First-principles data

Formula & Symmetry & Case & Theory & Result \\
\hline
Mg16Te15 & I-43m & no spin & r²SCAN+rVV10 & theoretical density 3.73 g/cm3; atomisation energy per atom 3.09 eV per atom \\
Bi6TeO12 & R-3 & - & r²SCAN+rVV10 & theoretical density 8.96 g/cm3; formation energy ΔE$_{cp}$ relative to the most competing phases 17 meV/atom; atomisation energy per atom 4.08 eV per atom \\
AlS & P6$_3$/mmc & - & optB86b-vdW & theoretical density 2.24 g/cm3; formation energy ΔE$_{cp}$ relative to the most competing phases 28 meV/atom \\
ordered Mg$_{0.5}$Cd$_{0.5}$Te & P-4m2 & - & vdW-DF3-opt2 & theoretical density 4.74 g/cm3; formation energy ΔE$_{cp}$ relative to the most competing phases 2 meV/atom \\